| formula | symmetry | system | theory | substitution energy E_sub [eV] |
|---|---|---|---|---|
| Cd2Zn2STe3 | Pm | In substituting for Zn (next to 4 Te), 1 in 8 | SevenNet-l3i5 (machine-learned potential) | 0.14 |